Ge in place of one Ni atom 1.4 Å below the Al-terminated NiAl(100) surface; rev-vdW-DF2 (remark: metastable, as the impurity lies over 1 eV lower away from the site); vertical offset of Ge above the highest atoms of the clean substrate: -1.46 angstrom; off-site relaxation distance of germanium: 0.13 angstrom; closest germanium–aluminum contact distance: 2.57 angstrom; closest germanium–nickel contact distance: 2.67 angstrom; Bader charge on Ge: -1.44 e; maximum relaxation distance of any host atom: 0.27 angstrom
Ge in place of one Mo atom 2.4 Å below the Si-terminated hexagonal MoSi2(10-11) surface; rev-vdW-DF2 (remark: metastable, as a structure with a displaced host atom lies over 1 eV lower); vertical offset of Ge above the highest atoms of the clean substrate: -2.46 angstrom; off-site relaxation distance of germanium: 0.37 angstrom; closest germanium–silicon contact distance: 2.53 angstrom; closest germanium–molybdenum contact distance: 2.87 angstrom; Bader charge on Ge: -0.14 e; maximum relaxation distance of any host atom: 0.36 angstrom
one germanium atom incorporated on the cobalt sublattice of CoAl at 2.1 Å below the Al/Co-terminated (110) face; rev-vdW-DF2 (remark: metastable, as a structure with a displaced host atom lies over 1 eV lower); vertical offset of Ge above the highest atoms of the clean substrate: -1.70 angstrom; off-site relaxation distance of germanium: 0.44 angstrom; closest germanium–cobalt contact distance: 2.45 angstrom; closest germanium–aluminum contact distance: 2.57 angstrom; Bader charge on Ge: -0.90 e; maximum relaxation distance of any host atom: 0.48 angstrom
substitutional Ge (Si site, 4.2 Å deep) in Si-terminated RhSi(011) (MnP prototype), lattice constants ordered b < a < c; rev-vdW-DF2; vertical offset of Ge above the highest atoms of the clean substrate: -4.22 angstrom; off-site relaxation distance of germanium: 0.03 angstrom; closest germanium–rhodium contact distance: 2.46 angstrom; closest germanium–silicon contact distance: 2.70 angstrom; Bader charge on Ge: 0.41 e; maximum relaxation distance of any host atom: 0.08 angstrom